Formula	System	Theory	Remark	Cu 2p3/2 BE (vs. E_F, one-point calibration to experiment) [eV]	Copper 2p3/2 core-electron binding energy shift (ΔCEBE) from the same level in the substrate [eV]
clean (111) surface of copper	surface Cu atom (bonded to H and 9 Cu; level with the adsorbate-free surface's top heavy atom; one of 3 alike) beside the adsorbed product of the step NMe2* → MeN=CH2* + H* (earlier: NMe2 is adsorbed alone), coverage 1.14 per nm²	PBEsol ΔSCF on r2SCAN+rVV10 geometries	its lab check passed, but had no case like this; the product may have lower forms	932.74	-0.07